DFT results

transition-state theory on r2SCAN+rVV10 with RPBE's prefactor gives a single Zn adatom at a close-packed step of fcc Co(100) (remark: this method missed its lab check on barriers) a rate per path of descending the step by a hop (25 °C) of 1.3e+06 s⁻¹, a rate per path of descending the step by a hop (100 °C) of 2.6e+07 s⁻¹, a rate per path of descending the step by a hop (250 °C) of 8.3e+08 s⁻¹ and a rate per path of descending the step by a hop (400 °C) of 5.7e+09 s⁻¹.
transition-state theory on PBEsol with r2SCAN+rVV10's prefactor gives a single bismuth adatom at an A-type step, with its square microfacet, on Ag(111) (remark: the same calculation in r2SCAN+rVV10 missed its lab check on barriers) a rate per path of descending the step by a hop (25 °C) of 17 s⁻¹, a rate per path of descending the step by a hop (100 °C) of 2500 s⁻¹, a rate per path of descending the step by a hop (250 °C) of 750000 s⁻¹ and a rate per path of descending the step by a hop (400 °C) of 1.8e+07 s⁻¹.
transition-state theory on r2SCAN+rVV10 with PBEsol's prefactor predicts that a single palladium adatom at a close-packed step of Rh(100) (remark: this method missed its lab check on barriers; the program warned about an electronic state; the slab's magnetism may be an artefact) has a rate per path of descending the step by a hop (25 °C) of 1.5e-07 s⁻¹, a rate per path of descending the step by a hop (100 °C) of 0.0011 s⁻¹, a rate per path of descending the step by a hop (250 °C) of 30 s⁻¹ and a rate per path of descending the step by a hop (400 °C) of 8600 s⁻¹.
transition-state theory on r2SCAN+rVV10 predicts that a single cobalt adatom at an A-type step, with its square microfacet, on Au(111) (remark: this method missed its lab check on barriers) has a rate per path of descending the step by a hop (25 °C) of 120000 s⁻¹, a rate per path of descending the step by a hop (100 °C) of 3.6e+06 s⁻¹, a rate per path of descending the step by a hop (250 °C) of 1.8e+08 s⁻¹ and a rate per path of descending the step by a hop (400 °C) of 1.6e+09 s⁻¹.
transition-state theory on PBEsol with r2SCAN+rVV10's prefactor gives a single Ag adatom at an A step (with a square microfacet) of Os(0001) (remark: the same calculation in r2SCAN+rVV10 missed its lab check on barriers) a rate per path of descending the step by a hop (25 °C) of 3.1e+08 s⁻¹, a rate per path of descending the step by a hop (100 °C) of 1.7e+09 s⁻¹, a rate per path of descending the step by a hop (250 °C) of 1.1e+10 s⁻¹ and a rate per path of descending the step by a hop (400 °C) of 3.2e+10 s⁻¹.
transition-state theory on PBEsol predicts that a single Sb adatom at a B step (with a triangular microfacet) of Hf(0001) (remark: the same calculation in r2SCAN+rVV10 missed its lab check on barriers) has a rate per path of descending the step by a hop (25 °C) of 1.8 s⁻¹, a rate per path of descending the step by a hop (100 °C) of 410 s⁻¹, a rate per path of descending the step by a hop (250 °C) of 210000 s⁻¹ and a rate per path of descending the step by a hop (400 °C) of 6.6e+06 s⁻¹.
transition-state theory on PBEsol gives a single tungsten adatom at a close-packed step of V(110) (remark: the same calculation in r2SCAN+rVV10 missed its lab check on barriers; the adatom is metastable, as it's lower once it enters or rearranges the surface) a rate per path of descending the step by a hop (25 °C) of 4.4e-21 s⁻¹, a rate per path of descending the step by a hop (100 °C) of 1.7e-14 s⁻¹, a rate per path of descending the step by a hop (250 °C) of 5.7e-07 s⁻¹ and a rate per path of descending the step by a hop (400 °C) of 0.0084 s⁻¹.
transition-state theory on RPBE with PBEsol's prefactor predicts that a single Zn adatom at a B step (with a triangular microfacet) of Ti(0001) (remark: the same calculation in r2SCAN+rVV10 missed its lab check on barriers) has a rate per path of descending the step by a hop (25 °C) of 830 s⁻¹, a rate per path of descending the step by a hop (100 °C) of 69000 s⁻¹, a rate per path of descending the step by a hop (250 °C) of 1.1e+07 s⁻¹ and a rate per path of descending the step by a hop (400 °C) of 1.8e+08 s⁻¹.
transition-state theory on PBEsol with r2SCAN+rVV10's prefactor predicts that a single silver adatom at a close-packed step of Ir(100) (remark: the same calculation in r2SCAN+rVV10 missed its lab check on barriers) has a rate per path of descending the step by a hop (25 °C) of 1.3 s⁻¹, a rate per path of descending the step by a hop (100 °C) of 370 s⁻¹, a rate per path of descending the step by a hop (250 °C) of 240000 s⁻¹ and a rate per path of descending the step by a hop (400 °C) of 8.8e+06 s⁻¹.